formula & case & functional & remark & result \\
\hline
Zn_4 cluster on the clean distorted cubic TaN(100) surface & most favorable adsorption geometry found, cluster unreacted with the surface & r2SCAN+rVV10 & this method missed its lab check; the slab's magnetism may be an artefact; a soft, vacancy-free slab, unlike the real crystal & energy gain per atom on clustering of isolated adatoms (positive if clustering is favorable) 0.31 eV; ΔE for detaching one adatom to infinite separation on the surface 0.34 eV; formation energy per atom with respect to bulk metal 0.57 eV; average binding energy per atom of the supported cluster, free-atom reference (positive = bound) 1.11 eV; energy required to break up into separate 2- and 2-atom clusters on the surface 0.59 eV \\
W_6 cluster on the clean NiAl(110) surface & most favorable adsorption geometry found, cluster unreacted with the surface & r2SCAN+rVV10 & this method missed its lab check; a larger cell may hold a lower, longer shape & energy gain per atom on clustering of isolated adatoms (positive if clustering is favorable) 1.87 eV; formation energy per atom with respect to bulk metal 2.27 eV; average binding energy per atom of the supported cluster, free-atom reference (positive = bound) 6.08 eV; energy required to break up into separate 4- and 2-atom clusters on the surface 2.54 eV; energy required to break up into separate 3- and 3-atom clusters on the surface 2.47 eV \\
Fe_5 cluster on TiN(111) with O at 100% of the next-layer N sites & most favorable adsorption geometry found, cluster unreacted with the surface & r2SCAN+rVV10 & this method missed its lab check; a larger cell may hold a lower, longer shape; an idealized termination & energy gain per atom on clustering of isolated adatoms (positive if clustering is favorable) 0.23 eV; ΔE for detaching one adatom to infinite separation on the surface 0.48 eV; formation energy per atom with respect to bulk metal 1.74 eV; average binding energy per atom of the supported cluster, free-atom reference (positive = bound) 3.14 eV \\
Sn_n cluster (n = 2) on silylated α-cristobalite SiO$_{2}$(101) (OSiMe3 coverage 2.4 nm⁻², OH coverage 2.4 nm⁻²) & most favorable adsorption geometry found, cluster unreacted with the surface & rev-vdW-DF2 & the same calculation in r2SCAN+rVV10 missed its lab check; an atom lies within the surface; may include a change of the surface itself; includes the cost of raising sunken adatoms to the surface & energy gain per atom on clustering of isolated adatoms (positive if clustering is favorable) 0.95 eV; ΔE for detaching one adatom to infinite separation on the surface 1.91 eV \\
a 6-atom Sn cluster on bare GaAs(110) & lowest form found, unreacted with the surface & HSE06+D3(BJ)//r2SCAN+rVV10 & the same calculation in r2SCAN+rVV10 missed its lab check; the flat form isn't level & energy gain per atom on clustering of isolated adatoms (positive if clustering is favorable) 0.60 eV; average binding energy per atom of the supported cluster, free-atom reference (positive = bound) 3.33 eV; energy required to break up into separate 4- and 2-atom clusters on the surface 1.21 eV \\
Mo_2 on Cl-terminated Si(100)-(2×1), one Cl per dimer atom & putative global minimum, including any reaction with the surface & rev-vdW-DF2 & the same calculation in r2SCAN+rVV10 missed its lab check; an atom lies within the surface; may include a change of the surface itself; includes the cost of raising sunken adatoms to the surface; it reacts with the surface, and a lower structure may well be missing & energy gain per atom on clustering of isolated adatoms (positive if clustering is favorable) 0.87 eV \\
Mg_5 cluster on monolayer MoSe$_{2}$ & most favorable adsorption geometry found, cluster unreacted with the surface & PBEsol & the same calculation in r2SCAN+rVV10 missed its lab check & energy gain per atom on clustering of isolated adatoms (positive if clustering is favorable) 0.45 eV; formation energy per atom with respect to bulk metal 0.84 eV; average binding energy per atom of the supported cluster, free-atom reference (positive = bound) 0.88 eV; energy required to break up into separate 3- and 2-atom clusters on the surface 0.80 eV \\
Ni_n cluster (n = 4) adsorbed on a 1T-phase PtSe$_{2}$ monolayer & most favorable adsorption geometry found, cluster unreacted with the surface & HSE06+D3(BJ)//r2SCAN+rVV10 & the same calculation in r2SCAN+rVV10 missed its lab check; rests on an intact structure that is metastable against reacting with the surface; the program warned about an electronic state & energy gain per atom on clustering of isolated adatoms (positive if clustering is favorable) 0.60 eV; average binding energy per atom of the supported cluster, free-atom reference (positive = bound) 2.23 eV; energy required to break up into separate 2- and 2-atom clusters on the surface 1.35 eV \\
a 6-atom Re cluster on Ag(111) & lowest form found, unreacted with the surface & PBEsol & the same calculation in r2SCAN+rVV10 missed its lab check & energy gain per atom on clustering of isolated adatoms (positive if clustering is favorable) 3.61 eV; formation energy per atom with respect to bulk metal 2.70 eV; average binding energy per atom of the supported cluster, free-atom reference (positive = bound) 6.09 eV; energy required to break up into separate 4- and 2-atom clusters on the surface 5.73 eV; energy required to break up into separate 3- and 3-atom clusters on the surface 6.06 eV \\
a 5-atom Fe cluster on bare GaN(10-10) & lowest form found, unreacted with the surface & PBEsol & the same calculation in r2SCAN+rVV10 missed its lab check; the intact adatom is only metastable & energy gain per atom on clustering of isolated adatoms (positive if clustering is favorable) 1.29 eV \\
a 2-atom Mn cluster on Ru(0001), with a quarter layer of O in hcp hollows (2×2) & lowest form found, unreacted with the surface & PBEsol & the same calculation in r2SCAN+rVV10 missed its lab check; rests on an intact structure that is metastable against reacting with the surface & energy gain per atom on clustering of isolated adatoms (positive if clustering is favorable) 0.22 eV; ΔE for detaching one adatom to infinite separation on the surface 0.45 eV; average binding energy per atom of the supported cluster, free-atom reference (positive = bound) 3.71 eV \\
Re_4 on one layer of hexagonal BN (h-BN) & most favorable adsorption geometry found, cluster unreacted with the surface & rev-vdW-DF2 & the same calculation in r2SCAN+rVV10 missed its lab check; the flat form isn't level & energy gain per atom on clustering of isolated adatoms (positive if clustering is favorable) 3.55 eV; ΔE for detaching one adatom to infinite separation on the surface 5.34 eV; formation energy per atom with respect to bulk metal 4.34 eV; average binding energy per atom of the supported cluster, free-atom reference (positive = bound) 3.74 eV; energy required to break up into separate 2- and 2-atom clusters on the surface 5.18 eV \\